First-principles data

Compound; Space group; System; Functional; Result
Ca2AsPS6; R3; +0.5% biaxial strain in the (0001) plane; DFT-LDA; "strain energy Es 0.345 meV/atom; average in-plane stress (σxx + σyy)/2 (tensile > 0) 0.479 GPa"
Pb5GeTe6; C2/m; -; DFT (PBEsol); bulk modulus 46 GPa
ZrGeO₄; Cmmm; +0.75% (001) biaxial strain; HSE06+BSE; index of refraction at 589 nm (excitons included) 2.143
V2GaC; R3m; on the lattice of Ta2GaC; rev-vdW-DF2; "density of states N(E) averaged over approximately EF ± 0.2 eV 0.728 states/eV per atom; mean Fermi velocity ⟨vF⟩ 2.419 10⁵ m/s"
CrGaV2O8; C2/m; -; PBEsol+U; magnetic moment per atom 0.25 μB/atom
Ga₂BP₃; P3m1; uniaxial [0001] strain of +1.2%; B3LYP; computed lowest direct band-gap energy E_dir 2.195 eV
VRhCoZn; I4̄m2; under 20 GPa; r2SCAN+rVV10; "density of states N(E) averaged over approximately EF ± 0.2 eV 0.435 states/eV per atom; mean Fermi velocity ⟨vF⟩ 4.221 10⁵ m/s"
In2S2Se; Imm2; -; hybrid DFT (HSE06); electron band mass 0.20 m₀